DFT results

Calculations on Sc2PbZrO6 in R32, rhombohedral with PBE yield a hole effective mass (harmonic mean over directions) of 2.662 m_0. Calculations on Cu2InGaO4 in P-3m1, trigonal with r2SCAN yield a me* of 0.47 m_0. With PET-OMAD-S (machine-learned potential), we obtain for LiCa2Mg in Fm-3m, cubic (-1.5% biaxial strain parallel to (001)) a strain energy per atom of 1.088 meV atom⁻¹ and an average in-plane stress (σxx + σyy)/2 (tensile > 0) of -0.376 GPa. With vdW-DF-cx, we obtain for SnSi2O6 in C2, monoclinic a hole effective mass (harmonic mean over directions) of 2.788 m_0.